Simulation summary

Crystal  Space group  System  Functional  Remark  Result
wurtzite ZnO  No. 186  vacancy–gallium defect pair (V_O–Ga_Zn), total magnetization (μB): 0 for q = +3, 1 for q = +2, metastable minimum for q = +3  HISS  one charge is never the lowest (negative U); the pair isn't bound at some charges  mass-weighted displacement ΔQ between charge states +3 and +2 5.63 amu^½ Å; largest atom displacement on changing charge state, +3/+2 0.53 Å
the reaction CH3CH(CH3)OH* → CH3CH(CH2)OH* + H* on Mo(110) precovered with 1.8 CH2CHCHCH2 per nm²  -  1.12 nm² cell  harmonic transition-state theory on r2SCAN+rVV10//rev-vdW-DF2  the same calculation in rev-vdW-DF2 missed its lab check on clean surfaces' barriers; the layer has a lower arrangement that the search missed; any barrier to entering the layer is left out; may be too fast, as any rise to the separated fragments isn't counted  log10(s_r) at 300 °C, with s_r the reactive sticking coefficient without blocking by the layer -1.0
zinc-blende AlAs  -  phosphorus interstitial defect, defect charge of -1  HSE06  from a small supercell, whose images affect the defect strongly  distance between P and its 2nd closest neighboring As atom 3.09 Å; P–As stretching force constant for the 2nd nearest As atom 1.5 eV/Å²
single tin adatom on a bare GaN(10-10) surface  -  -  HSE06+D3(BJ)//r2SCAN+rVV10  the same calculation in r2SCAN+rVV10 missed its lab check on metal adatoms  adsorption energy referenced to the isolated gas-phase atom (negative if bound) -2.943 eV
gas-phase CH3OH addition to MoO2(acac)2 forming MoO(CH3O)(acac)2(OH)  -  acac: acetylacetonate  ωB97X-D3(BJ)  -  ΔS‡(298 K, 1 bar) relative to separated reactants on the singlet surface -178.6 J/(mol K); zero-point energy correction to the activation enthalpy from separated reactants (singlet pathway) -4.1 kJ mol⁻¹
Mg impurity at the Mo(110)/bcc-Ta(110) coincidence-site-lattice interface  -  one solute atom per 0.63 nm², with Ta strained 1.1% and 1.1% to fit a 9:8 surface-cell match at 19.5° rotation  RPBE  the same calculation in r2SCAN missed its lab check; an idealized interface, with no sites tried inside the Ta; an atom of the conductor has entered the other material  change in ideal work of separation per segregant atom, Rice-Wang thermodynamic model, segregant on the Mo fracture surface (negative if embrittling) -2.18 eV
the reaction H2* → 2 H* on Ir(111) precovered with 7.8 NH per nm²  -  1.03 nm² cell  harmonic transition-state theory on r2SCAN+rVV10//rev-vdW-DF2  the same calculation in rev-vdW-DF2 missed its lab check on clean surfaces' barriers; the layer rearranges into a lower form than its reference; the layer has a lower arrangement that the search missed; the barrier may be too high, as the path starts above the reactants' lowest state; counts from the reactant's rearranged layer; the top may be too high, as its layer is in a higher form than the reactant's; the saddle is mainly another motion than the bond's breaking  log10(k_1/s⁻¹), forward step, T = 200 °C 6.1; log10(k_1/s⁻¹), forward step, T = 300 °C 7.2; log10(k_1/s⁻¹), forward step, T = 400 °C 8.0
bare monoclinic ZrO2(-111)  -  ordered monolayer of the thiol C11H22S (R-SH → RS* + H*, R = undec-10-enyl, H* on a surface anion), 2.25 molecules per nm², 1 per cell  rev-vdW-DF2  this kind of calculation missed its lab check; such changes were mostly too negative  work function change upon coating (vacuum level shift, no band bending) -0.67 eV
the transition state of the gas-phase ligand exchange WCl6 + Al(N(CH3)2)3 → W(N(CH3)2)Cl5 + Al(N(CH3)2)2Cl  -  singlet path, step 1 of 2  ωB97X-V  -  W–Cl distance (bond broken in the reaction) 2.41 Å; Mayer bond order for the tungsten–chlorine bond that undergoes cleavage in the reaction 0.79; Al–N distance (bond broken in the reaction) 1.83 Å; Mayer bond order for the aluminum–nitrogen bond that undergoes cleavage in the reaction 0.94; W–N separation for the bond created by the reaction 3.64 Å; Mayer bond order of the W–N bond formed in the reaction 0.17
pre-abstraction complex for GeCl2 + SiCl3 → GeCl + SiCl4 (gas phase)  -  doublet spin state  ωB97M-V//ωB97X-D3(BJ)  not checked against measurements  enthalpy change from the free reactants at 298 K -105.7 kJ mol⁻¹
perovskite CaTiO3 with 1 Ca replaced by Bi and 1 Ti by Sc in a supercell of 8 formula units  -  one stress-free quasi-random supercell, space group: P1, pseudocubic axes: a ≤ b ≤ c, single domain, temperature: 0 K, strain: fixed  PBEsol  the same calculation in r2SCAN+rVV10 missed its lab check; the perovskite cell's tilts and polarity may come from its cation order; functionals disagree on how polar it is; the cell is polar, so this may be a frozen ferroelectric's response; r2SCAN+rVV10 overestimates undoped CaTiO3's permittivity  mean static relative permittivity 122; ε_s along a 126; static permittivity in the b direction 141; static permittivity ε_c 96.8
beta-Ga2O3  No. 12  phosphorus dopant on an oxygen site, O site, CN = 3 (Ga), d_avg = 1.87 Å, M = 1 μB (q = +2), 0 μB (q = +1), metastable at q = +2  r2SCAN  one charge is never the lowest (negative U); this method missed its lab check  trap level E_t − E_v (2+/1+) 0.35 eV; trap depth E_c − E_t (2+/1+) 2.67 eV
amorphous Ga-Zn-O with Ga:Zn = 5:1  -  O atom (bonded to 2 Ga and 1 Zn; 3.62 Å from the defect) at interstitial H (charge -1; as a hydroxyl; nearest metals Ga at 2.3 Å, Ga at 2.4 Å, Ga at 2.6 Å, Ga at 2.7 Å and Zn at 3.1 Å)  r2SCAN  not checked against measurements; a learned potential made the glass; metals trap two of the electrons; without the cell's charged background, about 0.2 eV higher per unit of positive charge; with the core hole its sign may differ  O 1s XPS binding energy shift (initial-state approximation) referenced to the mean of all O sites in the defect-free film -0.58 eV; initial-state contribution to the O 1s binding energy shift, referenced to the same atom with no defect present 0.04 eV
bare TiN(100)  -  ordered monolayer of the phosphonic acid C11H26NO3P (R-PO(OH)2 → RPO3H* + ½ H2, R = 11-aminoundecyl), 3.74 molecules per nm², 1 per cell  optB88-vdW on rev-vdW-DF2 geometries  this kind of calculation missed its lab check; such changes were mostly too negative; noisy by about 0.05 eV  work function difference (coated minus uncoated) -0.14 eV
intragranular diffusion of N in bulk Ru  -  -  RPBE  the same calculation in r2SCAN missed its lab check  relative energy of substitutional N, referenced to the most stable N state there 1.47 eV; excess energy of N on an interstitial site over the most favorable N configuration there 0.00 eV
Mo occupying an interfacial Si site in the coincidence-matched Si-terminated CoSi2(111)/Ru(0001) heterostructure  -  solute on the most open Si site, 0.86 nm² per solute atom, 7:13 surface-cell match, 5.2° rotation, Ru strain 2% and 2%  r2SCAN  not checked against measurements; an idealized interface, with no sites tried inside the Ru  solute binding energy relative to a substitutional site in bulk CoSi2, negative if bound 0.02 eV